[r²SCAN] F3 K1 Na1 Rb1 (Imm2) (remark: doubtful: the cell and its end members may not have kept one structure): energy of mixing from RbNa2F3 and RbK2F3 in the Immm structure = 26.52 meV/atom